near-interface Si vacancy, SiO$_2$ on relaxed (001) Si$_{0.5}$Ge$_{0.5}$, 3.3 Å into the Si0.5Ge0.5 from interface 2, at a site bonded to 2 Ge + 2 Si; r2SCAN (remark: one site in one model; shallow levels aren't counted; a nearby site is lower; a lower state of another sort isn't counted; includes a wider rearrangement of the stack); lowest-energy charge state with the Fermi level at the Si$_{0.5}$Ge$_{0.5}$ valence band edge: 0.00 e; stable charge state for the Fermi level at the Si$_{0.5}$Ge$_{0.5}$ conduction band minimum: -2 e